Simulation summary

When hexagonal LuHAt₂ [No. 194] (2 GPa) is calculated with PET-MAD-S 1.6+D3(BJ) (machine-learned potential), the volume is 25 Å³ per atom. We ran r2SCAN on monoclinic MgGa₂Se₂Te₂ [No. 5] and found that its volume is 29 Å³ per atom. We ran PBEsol on tetragonal Mo₄CoP [No. 97] and found that its volume is 14 Å³ per atom. When rhombohedral SrTiBr₆ [No. 166] is calculated with PET-MAD-S 1.6 (machine-learned potential), the volume is 40 Å³ per atom.